Calculated properties

LiBaLuTeO₆ (space group F4̄3m) | LDA+U | harmonic mean of the directional hole effective masses 1.002 mₑ
ScGe₂SbSe₅ (space group P3m1) | DFT (LDA) | harmonic mean of the directional hole effective masses 0.722 mₑ
Ge3Si3N8 (space group R-3m), +1% biaxial strain in the (0001) plane | DFT-PBE | harmonic mean of the directional hole effective masses 0.846 mₑ | strain-induced change in total energy 3.318 meV per atom | ⟨σ_∥⟩ (tension positive) 6.285 GPa
NaScHf2O6 (space group I-42m) | DFT-PBE | harmonic mean of the directional hole effective masses 1.248 mₑ
GaAl₂P₃ (space group P3m1), ε_biax = -1.6% in the (0001) plane | PBEsol+D3 | harmonic mean of the directional hole effective masses 0.296 mₑ
KBaSnNbO₆ (space group F4̄3m) | DFT (r2SCAN) (remark: doubtful) | harmonic mean of the directional hole effective masses 1.363 mₑ
CuGaPCl (space group I2₁2₁2₁), ε_biax = -1% in the (001) plane | GLLB-SC | harmonic mean of the directional hole effective masses 0.635 mₑ
InNbO₄ (space group P4̄m2) | DFT-PBE | harmonic mean of the directional hole effective masses 1.596 mₑ
Y₂Sc₂GaN₅ (space group R3m) | DFT (r2SCAN) | harmonic mean of the directional hole effective masses 0.576 mₑ
InGaAlN₃ (space group P3m1) | DFT-PBE (remark: doubtful) | harmonic mean of the directional hole effective masses 0.365 mₑ
AlBN₂ (space group P4̄m2), ε_biax = +1% in the (100) plane | DFT (r2SCAN) (remark: doubtful) | harmonic mean of the directional hole effective masses 0.724 mₑ
As2Se3, sheet | DFT-PBE | harmonic mean of the directional hole effective masses 0.380 mₑ
K₄CdP₂ (space group R3̄m) | DFT (r2SCAN) | harmonic mean of the directional hole effective masses 2.376 mₑ
CaCdF₄ (space group Cmmm) | DFT (r2SCAN) (remark: doubtful) | harmonic mean of the directional hole effective masses 2.442 mₑ
Li16Ta2N8O (space group R-3), -0.75% biaxial strain in the (0001) plane | DFT-PBE | harmonic mean of the directional hole effective masses 2.829 mₑ | strain-induced change in total energy 0.650 meV per atom | ⟨σ_∥⟩ (tension positive) -1.184 GPa
ordered Si₀.₅Ge₀.₅ (space group R3m) | DFT-PBE | harmonic mean of the directional hole effective masses 0.143 mₑ
ordered W₀.₅Mo₀.₅S₂, two-dimensional structure, ε_biax = +1% in plane | GLLB-SC | harmonic mean of the directional hole effective masses 1.858 mₑ
rock-salt RbF, -3% (110) biaxial strain, out-of-plane dimension fixed | GLLB-SC (remark: doubtful) | harmonic mean of the directional hole effective masses 2.971 mₑ
ordered GaTeCl₀.₅I₀.₅, two-dimensional structure | PW91 | harmonic mean of the directional hole effective masses 0.392 mₑ
Na₂LaYO₄ (space group C2/m), uniaxially strained by -1% along [100] | LDA (VWN) | harmonic mean of the directional hole effective masses 1.462 mₑ
ordered LiTa₀.₅Nb₀.₅O₃ (space group P4/m) | DFT-PBE | harmonic mean of the directional hole effective masses 1.718 mₑ
ordered PbHf₀.₅Ti₀.₅O₃ (space group Pmm2) | PBE+U (remark: doubtful) | harmonic mean of the directional hole effective masses 0.573 mₑ
CdHgPBr (space group Pmm2), under an applied pressure of 2 GPa | vdW-DF-cx (remark: doubtful) | harmonic mean of the directional hole effective masses 0.457 mₑ
ordered Hf₀.₅Zr₀.₅O₂ (space group Pmmn), ε_biax = +2% in the (001) plane | DFT-PBEsol (remark: doubtful) | harmonic mean of the directional hole effective masses 1.378 mₑ